First-principles data

Crystal  Case  Functional  Remark  ΔE_elec of reaction [eV]  Gibbs free energy change at 200 °C for gaseous reactants and products each at 1 bar [eV]  Gibbs free energy change at 300 °C for gaseous reactants and products each at 1 bar [eV]  Gibbs free energy change at 400 °C for gaseous reactants and products each at 1 bar [eV]
reaction Sc(MeCp)3(g) + SiH3Cl(g) → ScSi(s) + 3 cyclo[C(CH2)CHCHCHCH](g) + 5/2 H2(g) + HCl(g)  -  RPBE//rev-vdW-DF2  this method missed its lab check, putting depositions too far uphill  5.15  1.67  1.07  0.46
reaction Co(iPr-amd)2(g) → Co(s) + HiPr-amd(g) + CH3CH(CH3)NCCH2(g) + CH3CN(g) + 1/2 C2H4(g) + H2(g)  HiPr-amd: N,N'-diisopropylacetamidine, iPr-amd: N,N'-diisopropylacetamidinate  rev-vdW-DF2  this method missed its lab check, putting depositions too far uphill  2.17  -1.09  -1.68  -2.27
reaction Hf(N(CH3)2)3Cp(g) + 2 SiH4(g) → HfSi2(s) + 4 C2H4(g) + 3 HCN(g) + 6 H2(g)  -  rev-vdW-DF2  this method missed its lab check, putting depositions too far uphill  7.83  0.13  -1.26  -2.65
reaction Co(tmeda)Cl2(g) + 5/3 AlI3(g) → CoAl(s) + 2/3 AlCl3(g) + 1/2 C2H4(g) + 2 HCN(g) + 5/2 I2(g) + 3 CH4(g)  tmeda: tetramethylethylenediamine  optB88-vdW//rev-vdW-DF2  this method missed its lab check, putting depositions too far uphill  3.92  -0.77  -1.63  -2.48
reaction W((CH3)3CN)2(N(CH3)2)2(g) + 12 H2O(g) → W(s) + 12 CO(g) + 27 H2(g) + 2 N2(g)  -  rev-vdW-DF2  this method missed its lab check, putting depositions too far uphill  26.29  3.03  -0.59  -4.26
reaction Cu(hfac)2(g) + 7/3 Al(C2H5)3(g) → CuAl2(s) + 1/3 Al(C2H5)2(hfac)(g) + CF2CCHCCF(g) + 19/3 C2H4(g) + 10/3 CO(g) + 7 HF(g)  hfac: hexafluoroacetylacetonate  optB88-vdW//rev-vdW-DF2  this method missed its lab check, putting depositions too far uphill  9.08  -2.44  -4.64  -6.82
the reaction Hf(N(CH3)2)4(g) + 1/3 Si3H8(g) → HfSi(s) + 4 CH3NCH2(g) + 10/3 H2(g)  -  RPBE//rev-vdW-DF2  this method missed its lab check, putting depositions too far uphill  4.11  -0.36  -1.14  -1.93
reaction Ta(N(CH3)2)5(g) + 2 SiH3N(CH3)2(g) → TaSi2(s) + 7 CH3NCH2(g) + 13/2 H2(g)  -  rev-vdW-DF2  this method missed its lab check, putting depositions too far uphill  8.20  -0.18  -1.64  -3.11
the reaction ZrBr4(g) + 13/3 [Al(CH3)2Cl]2(g) → ZrAl3(s) + 13/3 Al(CH3)Cl2(g) + 4/3 AlBr3(g) + 13 CH3(g)  -  rev-vdW-DF2  this method missed its lab check, putting depositions too far uphill  29.21  18.44  16.50  14.58
reaction 2 Ru(Me-amd)2(CO)2(g) + 3 SiH3CH3(g) → Ru2Si3(s) + 4 CH3NCCH2(g) + 3/2 C2H2(g) + 4 HCN(g) + 4 CO(g) + 27/2 H2(g)  Me-amd: N,N'-dimethylacetamidinate  optB88-vdW//rev-vdW-DF2  this method missed its lab check, putting depositions too far uphill  20.46  3.20  0.22  -2.78
reaction Ti(N(CH3)2)3Cp(g) + 2 SiH3CH3(g) → TiSi2(s) + CpH(g) + HN(CH3)2(g) + 2 CH3NCH2(g) + 2 H2(g) + 2 CH4(g)  -  optB88-vdW//rev-vdW-DF2  this method missed its lab check, putting depositions too far uphill  2.73  -0.63  -1.29  -1.94
reaction 2 Ni(dmap)2(g) + 13 AlH(CH3)2(g) → Ni2Al3(s) + 4 Al(dmap)(CH3)2(g) + 6 Al(CH3)3(g) + 13/2 H2(g)  dmap: 1-dimethylamino-2-propoxide  rev-vdW-DF2  this method missed its lab check, putting depositions too far uphill  -17.12  -16.07  -15.93  -15.79
reaction Ru(C6H6)(chd)(g) + 3/2 HCHO(g) → Ru(s) + C6H6(g) + 3 C2H2(g) + 3/2 CO(g) + 5/2 H2(g)  chd: 1,3-cyclohexadiene  rev-vdW-DF2  this method missed its lab check, putting depositions too far uphill  6.73  2.04  1.21  0.38
reaction Mo(acac)3(g) + 3/2 CH3CH(CH3)OH(g) → Mo(s) + 3/2 CH3C(CH3)O(g) + 6 C2H4(g) + 3 CO2(g)  acac: acetylacetonate  rev-vdW-DF2  this method missed its lab check, putting depositions too far uphill  5.63  -1.02  -2.27  -3.51
reaction Ti(N(CH3)2)3Cp(g) + SiH3N(CH3)2(g) → TiSi(s) + HN(CH3)2(g) + 3 CH3NCH2(g) + 5/2 C2H4(g)  -  rev-vdW-DF2  this method missed its lab check, putting depositions too far uphill  4.36  0.79  0.08  -0.62
the reaction TiCl4(g) + 11/6 (CH3)2NNH2(g) → TiN(s) + 11/6 CH3NCH2(g) + 1/6 N2(g) + 4 HCl(g) + 1/2 NH3(g)  -  rev-vdW-DF2  this method missed its lab check, putting depositions too far uphill  1.58  -1.43  -1.93  -2.45
the reaction Ir(hfac)(CO)2(g) + NH3(g) → Ir(s) + 2 CF3CHO(g) + HCN(g) + 2 CO(g) + 1/2 H2(g)  hfac: hexafluoroacetylacetonate  optB88-vdW//rev-vdW-DF2  this method missed its lab check, putting depositions too far uphill  4.10  0.90  0.32  -0.26
the reaction Ni(tmeda)Cl2(g) + 1/2 N2H4(g) → Ni(s) + tmeda(g) + 1/2 N2(g) + 2 HCl(g)  tmeda: tetramethylethylenediamine  r2SCAN+rVV10//rev-vdW-DF2  this method missed its lab check, putting depositions too far uphill  1.38  -0.45  -0.76  -1.07